{"compound": "ordered Mg₀.₅Cd₀.₂₅Zn₀.₂₅O", "space_group": "P4̄m2", "method": "HSE06", "computed smallest direct gap [eV]": 2.920}
{"compound": "CdZn3Te4", "space_group": "R3m", "system": "+1.5% uniaxial strain along [11-20]", "method": "GW (G0W0@r2SCAN)", "computed smallest direct gap [eV]": 2.092}
{"compound": "Ag₂O₃", "space_group": "Fdd2", "method": "r2SCAN", "computed smallest direct gap [eV]": 0.885}
{"compound": "AlB2PAs2", "space_group": "Imm2", "system": "+2% uniaxial strain along [010], other dimensions held", "method": "PBEsol", "computed smallest direct gap [eV]": 1.030}
{"compound": "ZrHfN₂O", "space_group": "I4mm", "system": "+1% axial strain in the [110] direction", "method": "BEEF-vdW", "computed smallest direct gap [eV]": 2.080}
{"compound": "BiTeF", "space_group": "P3m1", "system": "uniaxial [112̄0] strain of +1.6%, laterally clamped", "method": "HSE06+D3", "remark": "doubtful: a control may not isolate what it is meant to, or may not be quite as described", "computed smallest direct gap [eV]": 1.761}
{"compound": "Li3InAl2Te6", "space_group": "I-4", "method": "HSE06", "computed smallest direct gap [eV]": 2.747}
{"compound": "HgCN₂", "space_group": "P2₁/c", "system": "(010) in-plane biaxial strain of -3%", "method": "CAM-B3LYP", "computed smallest direct gap [eV]": 6.166}
{"compound": "SrC₂", "space_group": "C2/m", "method": "LDA", "computed smallest direct gap [eV]": 2.437}
{"compound": "GeSbO₂I", "space_group": "I4mm", "method": "B3PW91", "computed smallest direct gap [eV]": 3.024}
{"compound": "RbLaSe2", "space_group": "R-3m", "method": "LDA", "computed smallest direct gap [eV]": 2.406}
{"compound": "ordered In₀.₅Al₀.₅N", "space_group": "R3̄m", "system": "+3.6% biaxial strain in (0001), no Poisson relaxation", "experiment": "In0.5Al0.5N (alloy, wurtzite, P63mc): optical gap = 2.56 eV (film, sputtered on sapphire, degenerate n-type 10^20-10^21 cm-3, Burstein-Moss shifted)", "method": "DSH", "computed smallest direct gap [eV]": 2.618}
{"compound": "CsRb2MgBr5", "space_group": "Immm", "method": "HSE06", "computed smallest direct gap [eV]": 4.995}
{"compound": "InNaCs₂H₆", "space_group": "Fm3̄m", "system": "pressure: 3 GPa", "method": "LDA", "computed smallest direct gap [eV]": 1.281}
{"compound": "GaAgS₂", "space_group": "Cc", "system": "keeping the AuGaS₂ lattice", "experiment": "unstrained GaAgS2 (chalcopyrite, I-42d): band gap = 2.73 eV (300 K)", "method": "PBEsol", "computed smallest direct gap [eV]": 1.049}
{"compound": "PtCa₂Se", "space_group": "P4/mmm", "system": "keeping the Ba₂PtSe lattice", "method": "WC+SOC", "computed smallest direct gap [eV]": 0.415}
{"compound": "ordered CdS₀.₂Te₀.₈", "space_group": "R3m", "system": "+1.6% axial strain in the [11̄00] direction", "method": "mTASK", "computed smallest direct gap [eV]": 1.655}
{"compound": "InZn₂AgS₄", "space_group": "I4̄2m", "method": "LDA (VWN)", "computed smallest direct gap [eV]": 0.846}
{"compound": "ordered Ba₀.₂₅Sr₀.₇₅O", "space_group": "Cmmm", "method": "HSE06", "computed smallest direct gap [eV]": 4.184}
{"compound": "AuScGe", "space_group": "F4̄3m", "system": "-0.8% axial strain in the [111] direction", "method": "GW (G0W0@HSE06)", "computed smallest direct gap [eV]": 1.183}
{"compound": "V₂SnSrO₈", "space_group": "P3̄m1", "method": "DD-RSH-CAM", "computed smallest direct gap [eV]": 6.989}
{"compound": "Si2C3", "space_group": "I-4m2", "system": "at 2.5 GPa", "method": "PBEsol+D3(BJ)", "computed smallest direct gap [eV]": 1.482}
{"compound": "Al₂Ga₃BP₆", "space_group": "P3m1", "system": "keeping the Ga₃Al₂BAs₆ lattice", "method": "HISS", "computed smallest direct gap [eV]": 1.686}
{"compound": "sphalerite-type CdSe", "system": "(110) in-plane biaxial strain of +2%", "experiment": "unstrained CdSe (sphalerite, F-43m): band gap = 1.7 eV (300 K, direct)", "method": "r2SCAN", "computed smallest direct gap [eV]": 0.856}